First-principles data

1. KNbO$_{3}$ in its perovskite form, (111)-oriented film under -2% biaxial strain, space group R3m, pseudocubic axes with a ≤ b ≤ c, single domain, 0 K, constant strain: DFT (LDA) (remark: the same calculation in r2SCAN+rVV10 missed its lab check; seems to include a switch that may be irreversible; the cell is polar, so this may be a frozen ferroelectric's response) ΔD/(ε$_{0}$ ΔE) normal to the film between E = ±1 MV/cm 380, electric-field-induced polarisation at 1 MV/cm along the stiffer of the two film-normal directions 5.34 μC cm⁻², out-of-plane W$_{st}$ at 1 MV/cm (stiffer field polarity) 2.51 J/cm³
2. In-doped rutile TiO$_{2}$ with 2 In replacing Ti and 1 O vacancy per 16 formula units, most stable configuration found, fully relaxed cell, P1 symmetry, parent rutile axes a ≤ b, monodomain response at 0 K and fixed strain: DFT (LDA) (remark: the same calculation in r2SCAN+rVV10 missed its lab check; the rutile cell can't hold a distortion that may lower it; undoped rutile TiO2 comes out much too soft) large-signal permittivity along c over ±1 MV/cm 154, polarization change ΔP from 0 to 1 MV/cm along the stiffer of the ±c directions 13.24 μC cm⁻², W$_{st}$ at 1 MV/cm (along c, stiffer sense) 6.52 J/cm³, field-induced polarization at 1 MV/cm along c (softer field polarity) 13.92 μC cm⁻², stored energy density W at E = 1 MV/cm (E ∥ c, softer sense) 6.98 J/cm³
3. perovskite CaTiO$_{3}$ with 1 In_Ti and 1 Nb_Ti substitutions in 8 formula units, most favorable arrangement found, cell and ions relaxed, space group P1, pseudo-cubic axes with a ≤ b ≤ c, monodomain fixed-strain response at 0 K: DFT-PBEsol (remark: the same calculation in r2SCAN+rVV10 missed its lab check; the cell is polar, so this may be a frozen ferroelectric's response; r2SCAN+rVV10 overestimates undoped CaTiO3's permittivity) ΔD/(ε$_{0}$ ΔE) along a between E = ±1 MV/cm 163, electric-field-induced polarisation at 1 MV/cm along the stiffer of the ±a directions 10.53 μC cm⁻², stored energy density ∫E dP from 0 to 1 MV/cm along a, in the stiffer sense 4.42 J/cm³, P(1 MV/cm) − P(0) along a in the softer sense 18.20 μC cm⁻², stored energy density ∫E dP from 0 to 1 MV/cm along a, in the softer sense 6.48 J/cm³
4. perovskite SrZrO$_{3}$ with 2 Ta substituting for Zr and 1 Sr vacancy per 8 formula units, most favorable arrangement found, cell and ions relaxed, space group P1, pseudo-cubic axes with a ≤ b ≤ c, monodomain fixed-strain response at 0 K: DFT (LDA) (remark: not checked against measurements; the cell is polar, so this may be a frozen ferroelectric's response) large-signal ε$_{r}$ (E ∥ b, ±1 MV/cm) 39.8, ΔP$_{b}$ at 1 MV/cm (stiffer polarity) 3.43 μC cm⁻², stored energy density ∫E dP from 0 to 1 MV/cm along b, on the stiffer side of the P–E curve 1.73 J/cm³, P$_{ind}$ along b at 1 MV/cm (softer field polarity) 3.44 μC cm⁻², energy storage density at 1 MV/cm along b, in the softer direction 1.72 J/cm³
5. perovskite-phase SrZrO$_{3}$ with La occupying 1 of the Sr sites and N occupying 1 of the O sites in 8 formula units, stress-free Pm cell, most stable ordering found, pseudocubic frame with a ≤ b ≤ c, single-domain state at 0 K, strain held fixed: DFT-PBEsol (remark: not checked against measurements; the cell is polar, so this may be a frozen ferroelectric's response) large-signal permittivity along c over ±1 MV/cm 42.1, induced polarisation along the c axis at 1 MV/cm 3.64 μC cm⁻², c-axis energy storage density (ESD) at 1 MV/cm 1.81 J/cm³
6. perovskite-phase BaTiO$_{3}$ with La occupying 4 of the Ba sites and Ga occupying 4 of the Ti sites in 8 formula units, one SQS, stress-free, space group Cc, pseudocubic axes a ≤ b ≤ c, single domain at 0 K and fixed strain: DFT (LDA) (remark: the same calculation in r2SCAN+rVV10 missed its lab check) large-signal ε$_{r}$ (E ∥ b, ±1 MV/cm) 60.4, ΔP$_{b}$ at 1 MV/cm (stiffer polarity) 5.15 μC cm⁻², stored energy density ∫E dP from 0 to 1 MV/cm along b, on the stiffer side of the P–E curve 2.51 J/cm³, P$_{ind}$ along b at 1 MV/cm (softer field polarity) 5.37 μC cm⁻², energy storage density at 1 MV/cm along b, in the softer direction 2.64 J/cm³
7. perovskite SrTiO3 with 4 Ba for Sr in 8 formula units, one quasi-random cell, (111) film clamped to the lattice of SrRuO3, space group Cc, pseudocubic axes a ≤ b ≤ c, single domain at 0 K and fixed strain: r2SCAN+rVV10 with PBEsol's Born charges and ε∞ (remark: this method missed its lab check; for one orientation of the dopants; seems to include a switch that may be irreversible; the cell is polar, so this may be a frozen ferroelectric's response; omits the quantum motion that keeps real SrTiO3 non-polar) ΔD/(ε$_{0}$ ΔE) normal to the film between E = ±1 MV/cm 353, electric-field-induced polarisation at 1 MV/cm along the stiffer of the two film-normal directions 6.05 μC cm⁻², out-of-plane W$_{st}$ at 1 MV/cm (stiffer field polarity) 2.86 J/cm³
8. (La, Na) co-doped Ruddlesden-Popper Sr$_{4}$Ti$_{3}$O$_{10}$ (2 La and 2 Na on Sr sites per 2 formula units), lowest arrangement found, stress-free, space group Pc, the ideal Ruddlesden-Popper cell's axes a ≤ b, single domain at 0 K and fixed strain: r2SCAN+rVV10 with PBEsol's Born charges and ε∞ (remark: this method missed its lab check; the Ruddlesden-Popper cell can't hold tilts that may lower it; the cell is polar, so this may be a frozen ferroelectric's response; its symmetry isn't settled) large-signal ε$_{r}$ (E ∥ b, ±1 MV/cm) 88.9, ΔP$_{b}$ at 1 MV/cm (stiffer polarity) 7.68 μC cm⁻², stored energy density ∫E dP from 0 to 1 MV/cm along b, on the stiffer side of the P–E curve 3.64 J/cm³
9. anatase TiO$_{2}$ supercell of 16 formula units containing 1 substitutional Zn (Ti site) and 1 interstitial Zn, energetically lowest configuration found, stress-free, space group Pmm2, axes from ideal anatase (a ≤ b), single-domain state, 0 K, at constant strain: DFT (LDA) (remark: the same calculation in r2SCAN+rVV10 missed its lab check; functionals give different space groups; the cell is polar, so this may be a frozen ferroelectric's response) ΔD/(ε$_{0}$ ΔE) along a between E = ±1 MV/cm 71.7, electric-field-induced polarisation in the a direction at 1 MV/cm 6.26 μC cm⁻², energy storage density at 1 MV/cm along the a axis 2.84 J/cm³
10. Ruddlesden-Popper phase Ba$_{5}$Zr$_{4}$O$_{13}$, relaxed to zero stress, space group C2/c, axes of the undistorted Ruddlesden-Popper cell, a ≤ b, monodomain at 0 K, strain clamped: DFT (LDA) (remark: not checked against measurements; its symmetry isn't settled) large-signal ε$_{r}$ (E ∥ b, ±1 MV/cm) 47.9, electric-field-induced polarisation in the b direction under 1 MV/cm 4.15 μC cm⁻², b-axis energy storage density (ESD) at 1 MV/cm 2.10 J/cm³
11. rock-salt-structured SrO with Sr-site Mg substitution (2 in 16 f.u.), a single quasirandom cell relaxed at zero stress, Cm, a ≤ b ≤ c in the pseudocubic frame, one domain at 0 K, clamped strain: DFT (LDA) (remark: not checked against measurements; seems to include a switch that may be irreversible) ΔD/(ε$_{0}$ ΔE) along a between E = ±1 MV/cm 65.0, electric-field-induced polarisation at 1 MV/cm along the stiffer of the ±a directions 3.07 μC cm⁻², stored energy density ∫E dP from 0 to 1 MV/cm along a, in the stiffer sense 1.46 J/cm³, P(1 MV/cm) − P(0) along a in the softer sense 8.26 μC cm⁻², stored energy density ∫E dP from 0 to 1 MV/cm along a, in the softer sense 1.51 J/cm³
12. perovskite-phase SrTiO$_{3}$ with Na occupying 2 of the Sr sites and Ta occupying 2 of the Ti sites in 8 formula units, a single quasirandom cell relaxed at zero stress, Cm, a ≤ b ≤ c in the pseudocubic frame, one domain at 0 K, clamped strain: r2SCAN+rVV10 with PBEsol's Born charges and ε∞ (remark: this method missed its lab check; the field probably drives it into or near another form; the cell is polar, so this may be a frozen ferroelectric's response; omits the quantum motion that keeps real SrTiO3 non-polar) large-signal permittivity along c over ±1 MV/cm 187, polarization change ΔP from 0 to 1 MV/cm along the stiffer of the ±c directions 7.37 μC cm⁻², W$_{st}$ at 1 MV/cm (along c, stiffer sense) 3.42 J/cm³
13. rock-salt ZnO with 1 Be for Zn in 16 formula units, stress-free, space group R3m, pseudocubic axes a ≤ b ≤ c, single domain at 0 K and fixed strain: DFT (LDA) (remark: not checked against measurements) large-signal permittivity along c over ±1 MV/cm 23.7, polarization change ΔP from 0 to 1 MV/cm along the stiffer of the ±c directions 2.00 μC cm⁻², W$_{st}$ at 1 MV/cm (along c, stiffer sense) 1.00 J/cm³, field-induced polarization at 1 MV/cm along c (softer field polarity) 2.02 μC cm⁻², stored energy density W at E = 1 MV/cm (E ∥ c, softer sense) 1.02 J/cm³
14. Ruddlesden-Popper phase Ba$_{4}$Hf$_{3}$O$_{10}$, (001) film at -2% biaxial strain, space group Cmce, the ideal Ruddlesden-Popper cell's axes a ≤ b, single domain at 0 K and fixed strain: DFT (LDA) (remark: not checked against measurements) ΔD/(ε$_{0}$ ΔE) normal to the film between E = ±1 MV/cm 27.0, out-of-plane induced polarization at 1 MV/cm 2.30 μC cm⁻², out-of-plane energy storage density at 1 MV/cm 1.15 J/cm³
15. anatase TiO$_{2}$ supercell of 16 formula units with 1 Sc and 1 P substituting for Ti, most stable configuration found, cell and ions fully relaxed, P1 symmetry, ideal anatase axes (a ≤ b), single-domain response at fixed strain, T = 0 K: DFT (LDA) (remark: the same calculation in r2SCAN+rVV10 missed its lab check; the cell is polar, so this may be a frozen ferroelectric's response) large-signal ε$_{r}$ (E ∥ b, ±1 MV/cm) 52.2, ΔP$_{b}$ at 1 MV/cm (stiffer polarity) 4.51 μC cm⁻², stored energy density ∫E dP from 0 to 1 MV/cm along b, on the stiffer side of the P–E curve 2.22 J/cm³, P$_{ind}$ along b at 1 MV/cm (softer field polarity) 4.56 μC cm⁻², energy storage density at 1 MV/cm along b, in the softer direction 2.24 J/cm³
16. a (001) superlattice of anatase TiO2 and SnO2, 2 and 1 cation planes in turn, stress-free, space group I41/amd, the ideal anatase cell's axes a ≤ b, single domain at 0 K and fixed strain: DFT-PBEsol (remark: the same calculation in r2SCAN+rVV10 missed its lab check) k value normal to the layers between fields of ±1 MV/cm 16.7, polarization change ΔP$_{⊥}$ under 1 MV/cm applied normal to the layers 1.39 μC cm⁻², volumetric energy density on charging to 1 MV cm⁻¹ perpendicular to the layer planes 0.70 J/cm³
17. a (111) superlattice of perovskite CaTiO3 and CaZrO3, 2 and 2 cation planes in turn, stress-free, space group Pc, pseudocubic axes a ≤ b ≤ c, single domain at 0 K and fixed strain: r2SCAN+rVV10 with PBEsol's Born charges and ε∞ (remark: this method missed its lab check; r2SCAN+rVV10 overestimates undoped CaTiO3's permittivity) k value normal to the layers between fields of ±1 MV/cm 66.6, induced polarization at 1 MV/cm perpendicular to the layers, stiffer sense 5.74 μC cm⁻², U at 1 MV/cm along the stacking direction, stiffer polarity 2.84 J/cm³, out-of-plane induced polarization at a field of 1 MV/cm, softer sense 5.87 μC cm⁻², stored electrical energy per unit volume at 1 MV/cm normal to the layers, in the softer sense 2.93 J/cm³
18. perovskite BaZrO$_{3}$ with 2 Ta substituting for Zr and 1 Ba vacancy per 8 formula units, minimum-energy arrangement found, unstressed, SG R$\bar{3}$m, axes of the pseudocubic cell labeled a ≤ b ≤ c, single domain, T = 0 K, fixed strain: DFT-PBEsol (remark: not checked against measurements) large-signal permittivity along c over ±1 MV/cm 64.7, induced polarisation along the c axis at 1 MV/cm 5.64 μC cm⁻², c-axis energy storage density (ESD) at 1 MV/cm 2.76 J/cm³
19. (100) TiO$_{2}$/SiO$_{2}$ SL (anatase), 3 and 1 cation planes in turn, stress-free, space group Pmma, the ideal anatase cell's axes, single domain at 0 K and fixed strain: r2SCAN+rVV10 with PBEsol's Born charges and ε∞ (remark: this method missed its lab check) k value normal to the layers between fields of ±1 MV/cm 30.5, polarization change ΔP$_{⊥}$ under 1 MV/cm applied normal to the layers 2.61 μC cm⁻², volumetric energy density on charging to 1 MV cm⁻¹ perpendicular to the layer planes 1.30 J/cm³
20. perovskite-phase SrZrO$_{3}$ with 1 yttrium substituted for zirconium and 1 hydrogen interstitial for every 8 formula units, most favorable arrangement found, cell and ions relaxed, space group P1, pseudo-cubic axes with a ≤ b ≤ c, monodomain fixed-strain response at 0 K: DFT-PBEsol (remark: not checked against measurements; the cell is polar, so this may be a frozen ferroelectric's response) large-signal permittivity along c over ±1 MV/cm 38.8, polarization change ΔP from 0 to 1 MV/cm along the stiffer of the ±c directions 3.30 μC cm⁻², W$_{st}$ at 1 MV/cm (along c, stiffer sense) 1.64 J/cm³, field-induced polarization at 1 MV/cm along c (softer field polarity) 3.41 μC cm⁻², stored energy density W at E = 1 MV/cm (E ∥ c, softer sense) 1.71 J/cm³